compound & symmetry & case & theory & remark & ¹⁷⁷Hf isotropic hyperfine parameter a$_{iso}$ [MHz] & axial part (A∥ − A$_{iso}$)/2 of the ¹⁷⁷Hf hyperfine tensor [MHz] \\
\hline
monoclinic HfO$_2$ & #14 & (Mg$_{\mathrm{Hf}}$–v$_{\mathrm{O}}$) defect complex, charge +1, spin 1/2, on the O site with 3 Hf at a mean 2.08 Å, about C1 symmetry, nucleus: Hf with 7 O at 2.02 to 2.24 Å, 2.18 Å from the atom with the most spin & PBEsol on HSE06 geometries & this charge is never the stable one; the isotropic part lacks core polarization & -13.2 & -0.33 \\
zircon-type HfSiO$_4$ & - & (v$_{\mathrm{O}}$–H$_{\mathrm{i}}$) defect complex, charge 0, spin 1/2, about Cs symmetry, nucleus: Hf with 7 O at 2.10 to 2.31 Å and 1 H at 2.33 Å, 3.66 Å from the atom with the most spin & r²SCAN on HSE06 geometries & hardly checked against measurements for such a metal; this charge is never the stable one; the orbital term is left out, and may be large; the isotropic part lacks core polarization & 76.8 & 8.02 \\
HfZrO4 & Pc & C on O's site, polar orthorhombic phase, Hf and Zr in alternate (001) planes, charge +3, spin 1/2, on the O site with 2 Hf and 2 Zr at a mean 2.19 Å, about C1 symmetry, nucleus: Hf with 7 O at 2.03 to 2.25 Å, 3.2 Å from the atom with the most spin & r²SCAN on HSE06 geometries & the isotropic part lacks core polarization & 31.4 & 1.78 \\